- clean TiN(100), dicarbonyl(cyclopentadienyl)(ethyl)ruthenium adsorbed on a full inhibitor layer of bis(dimethylamino)dimethylsilane (bound by SiMe2(NMe2)2 → SiC4H12N* + C2H6N*; 1.1 per nm²), cell footprint 1.78 nm²: transition-state theory on rev-vdW-DF2//r2SCAN+rVV10 (remark: not checked against measurements; its electronic state is in doubt; with estimated vibrations) E_a(molecular desorption, 250 °C) in the Arrhenius rate law 0.69 eV, log10 of the rate coefficient for molecular desorption in s⁻¹ at 150 °C 10.8, log10 of the rate coefficient for molecular desorption in s⁻¹ at 250 °C 12.4
- clean copper (110) surface, HfCl4 adsorbed on a full inhibitor layer of (dimethylamino)trimethylsilane (bound by SiMe3(NMe2) → SiC5H14N* + ½ H2; 1.9 per nm²), less one molecule per cell,, cell footprint 1.08 nm²: transition-state theory on r2SCAN+rVV10 (remark: not checked against measurements; the inhibitors move aside, over an unknown barrier; with estimated vibrations) E_a(molecular desorption, 250 °C) in the Arrhenius rate law 2.59 eV, log10(A_des / s⁻¹) for molecular desorption at 250 °C 17.3, log10 of the rate coefficient for molecular desorption in s⁻¹ at 150 °C -13.6, log10 of the rate coefficient for molecular desorption in s⁻¹ at 250 °C -7.7, log10 of the rate coefficient for molecular desorption in s⁻¹ at 350 °C -3.7